Simulation summary

CuAu₆ in R-3m
functional: DFT-r2SCAN
mean imaginary part of the interband dielectric function from 800 to 2500 nm: 3.6

Mg5NbRh6 in Cmmm
functional: DFT-r2SCAN
mean imaginary part of the interband dielectric function from 800 to 2500 nm: 31

ordered Pd₂Sb₀.₅As₀.₅ in Cmc2₁
functional: DFT-r2SCAN
mean imaginary part of the interband dielectric function from 800 to 2500 nm: 46

BaNi₆B₄ in P-3m1
functional: DFT-r2SCAN
mean imaginary part of the interband dielectric function from 800 to 2500 nm: 27

Bi₃OTe₃ in P6₃/m
functional: r2SCAN+rVV10
mean imaginary part of the interband dielectric function from 800 to 2500 nm: 4.2

Ba₄CaLa₃Te₈ in R-3m
functional: r2SCAN+rVV10
mean imaginary part of the interband dielectric function from 800 to 2500 nm: 1.4

Gd₂Pd₆Si in R-3m
functional: DFT-r2SCAN
mean imaginary part of the interband dielectric function from 800 to 2500 nm: 28

MgZrZn10 in Pmmm
functional: DFT-r2SCAN
mean imaginary part of the interband dielectric function from 800 to 2500 nm: 39

Sc₆RhSn₂ in P-62m
functional: DFT-r2SCAN
mean imaginary part of the interband dielectric function from 800 to 2500 nm: 30

Ho₂Ti₃Si₄ in P4₁2₁2
functional: DFT-r2SCAN
mean imaginary part of the interband dielectric function from 800 to 2500 nm: 31

Y₂Mg₃Cu in R-3m
functional: DFT-r2SCAN
mean imaginary part of the interband dielectric function from 800 to 2500 nm: 49

CoNi₄Cu in P4/mmm
functional: DFT-r2SCAN
mean imaginary part of the interband dielectric function from 800 to 2500 nm: 38

Ag₃Au₄ in I4/mmm
functional: DFT-r2SCAN
mean imaginary part of the interband dielectric function from 800 to 2500 nm: 26

Sr₂Au₇Ge in P-4m2
functional: DFT-r2SCAN
mean imaginary part of the interband dielectric function from 800 to 2500 nm: 41

Y₄InS₂ in Cmcm
functional: r2SCAN+rVV10
mean imaginary part of the interband dielectric function from 800 to 2500 nm: 24

Pd5Pt6Ga in Immm
functional: DFT-r2SCAN
mean imaginary part of the interband dielectric function from 800 to 2500 nm: 62

ScTi2 in Cmcm
functional: DFT-r2SCAN
mean imaginary part of the interband dielectric function from 800 to 2500 nm: 36

Sc₃SbSe₂ in C2/c
functional: DFT-r2SCAN
mean imaginary part of the interband dielectric function from 800 to 2500 nm: 6.0

Mn₅Co₃ in Cmmm
functional: DFT-r2SCAN
mean imaginary part of the interband dielectric function from 800 to 2500 nm: 38

Nb2Ni4Zn3 in P-3m1
functional: DFT-r2SCAN
mean imaginary part of the interband dielectric function from 800 to 2500 nm: 29

HfNb₂Si₂ in P4/mbm
functional: DFT-r2SCAN
mean imaginary part of the interband dielectric function from 800 to 2500 nm: 38

Mn2CoGe in P4/mmm
functional: DFT-r2SCAN
mean imaginary part of the interband dielectric function from 800 to 2500 nm: 24

CaAu4Al in Cmcm
functional: DFT-r2SCAN
mean imaginary part of the interband dielectric function from 800 to 2500 nm: 57

Zr₄IrBi₂ in I4/mcm
functional: DFT-r2SCAN
mean imaginary part of the interband dielectric function from 800 to 2500 nm: 29